Simulation summary

Ca4CoO5 (#166) by r2SCAN meta-GGA -> enthalpy of formation -2.75 eV/atom
hexagonal barium iodide by HSE06+D3 -> enthalpy of formation -2.10 eV/atom [expt.: BaI2 (Pnma): formation enthalpy -602 kJ/mol (298 K)]
manganese oxyhydroxide (#8) by r2SCAN+U -> maximum on-site magnetic moment 3.31 μB, μ_0M_s 0.00 T, energy change from FM to the most stable non-FM ordering -31 meV per magnetic atom
CaMg4O5 (R-3m) by r2SCAN meta-GGA -> enthalpy of formation -2.96 eV/atom